DFT results

When the (0 1 0) surface plane of AuLa [Cmcm] (17.0 Å thick film) is calculated with vdW-DF, the specific surface energy is 0.9 J m-2.

We ran MACE-MPA-0 (machine-learned potential) on the (0001) surface plane of Nb3Te4 [P6_3/m] (3.6 Å thick film) and found that its specific surface energy is 0.5 J m-2.

When the (1 0 0) surface plane of LuLi2Cl5 [I4/m] (4.0 Å thick film) is calculated with RPBE (remark: doubtful: it includes the strain energy of another functional's geometry), the specific surface energy is 0.4 J m-2.

We ran PBEsol on the (010) surface of Ga4PAs3 [Cm] (4.0 Å film) and found that its specific surface energy is 0.6 J m-2.

When the (10-11) surface plane of AlAu4 [R-3m] (10.3 Å thick film) is calculated with PBEsol, the specific surface energy is 1.0 J m-2.

When the (11-20) surface plane of ordered In0.5Ga0.5As0.5Sb0.5 [R3m] (8.8 Å thick film) is calculated with PBEsol+D3(BJ) (remark: doubtful: it includes the strain energy of another functional's geometry), the specific surface energy is 0.8 J m-2.

When the (11-20) surface plane of InCu2ScO4 [P-3m1] (6.4 Å thick film) is calculated with WC (remark: doubtful: it includes the strain energy of another functional's geometry), the specific surface energy is 1.1 J m-2.

We ran MACE-MPA-0 (machine-learned potential) on the (1 0 0) surface plane of TiZrPbSrO6 [I-4] (8.6 Å thick film) and found that its specific surface energy is 0.8 J m-2.

When the (0001) surface plane of Bi2Mg2Ca [P-3m1] (22.8 Å thick film) is calculated with PBEsol, the specific surface energy is 0.6 J m-2.

When the (0 0 1) surface plane of pyrite-type NiS2 (11.0 Å thick film) is calculated with PBE (remark: doubtful: it includes the strain energy of another functional's geometry), the specific surface energy is 0.1 J m-2.

We ran PBEsol on the (100) surface of AlTaO4 [C2/m] (11.6 Å film) and found that its specific surface energy is 1.5 J m-2.

We ran PET-OMat-S (machine-learned potential) on the (001) surface of TiGeSi [C2/c] (10.9 Å film) and found that its specific surface energy is 1.5 J m-2.

We ran PBE on the (0 1 0) surface plane of AlNi2As [Pmc2_1] (11.4 Å thick film) and found that its specific surface energy is 1.0 J m-2.

When the (1 0 0) surface plane of TiHfN [Pmn2_1] (4.7 Å thick film) is calculated with PET-MAD-S 1.6 (machine-learned potential), the specific surface energy is 2.6 J m-2.

We ran PBE on the (010) surface of W6C5 [C2/m] (13.7 Å film) (remark: doubtful: it includes the strain energy of another functional's geometry) and found that its specific surface energy is 2.8 J m-2.

We ran WC on the (0 0 1) surface plane of B32 TlNa (11.2 Å thick film) (remark: doubtful: it includes the strain energy of another functional's geometry) and found that its specific surface energy is 0.4 J m-2.